First-principles data

Heusler Rh2MnAl was studied in r2SCAN, where its magnetic moment per atom equals 0.00 μB per atom.
Within r2SCAN, CePd2Zn3 in P6/mmm (remark: the magnetic order is undecided) is found to have a magnetic moment per atom of 0.24 μB per atom.
Within r2SCAN, LaCu2Sb2 in P4/nmm is found to have a magnetic moment per atom of 0.00 μB per atom.
Within optB86b-vdW, ZrSnSe4 in Imm2 is found to have a magnetic moment per atom of 0.00 μB per atom.
NbSbO4 in Pbcn was studied in r2SCAN+rVV10, where its magnetic moment per atom equals 0.00 μB per atom.
Within r2SCAN, Fe2Sc2S5 in Cmc21 is found to have a magnetic moment per atom of 0.00 μB per atom.
MnCo2Al4 in R-3m was studied in r2SCAN, where its magnetic moment per atom equals 0.00 μB per atom.
CsPt2P2 in C2/m was studied in r2SCAN, where its magnetic moment per atom equals 0.00 μB per atom.
Within r2SCAN+rVV10, RbLuZnSe3 in Cmcm is found to have a magnetic moment per atom of 0.00 μB per atom.
Ag2InAlSe4 in I-4 was studied in r2SCAN, where its magnetic moment per atom equals 0.00 μB per atom.
Within r2SCAN, RbCuMnS2 in Cmme is found to have a magnetic moment per atom of 0.00 μB per atom.
Ni4CoO8 in C2/m was studied in HSE06, where its magnetic moment per atom equals 0.00 μB per atom.
ScHf in P-6m2 was studied in r2SCAN (remark: the magnetic order is undecided), where its magnetic moment per atom equals 0.11 μB per atom.
Within r2SCAN+rVV10, CsTlSiSe3 in C2/m is found to have a magnetic moment per atom of 0.00 μB per atom.
Within r2SCAN+rVV10, Sc3Mg2Zr in P4/mmm is found to have a magnetic moment per atom of 0.00 μB per atom.
La6ZnSi2 in Ama2 was studied in r2SCAN, where its magnetic moment per atom equals 0.00 μB per atom.
Within HSE06, AgGeON in Pmc21 is found to have a magnetic moment per atom of 0.00 μB per atom.
Within HSE06, Zr9Mo4O3 in P63/mmc is found to have a magnetic moment per atom of 0.00 μB per atom.
Bi3ScS6 in P21/m was studied in HSE06, where its magnetic moment per atom equals 0.00 μB per atom.
Within r2SCAN+U, Na2Ni3(PO4)2(OH)2 in C2/m is found to have a magnetic moment per atom of 0.00 μB per atom.
Within r2SCAN, Cu2ZrGa in P63/mmc is found to have a magnetic moment per atom of 0.00 μB per atom.
ottemannite Sn2S3 was studied in HSE06+D3, where its magnetic moment per atom equals 0.00 μB per atom.
Bi2InTaO7 in Imma was studied in r2SCAN, where its magnetic moment per atom equals 0.00 μB per atom.
Within r2SCAN+U, Cu6TiO8 in I422 is found to have a magnetic moment per atom of 0.00 μB per atom.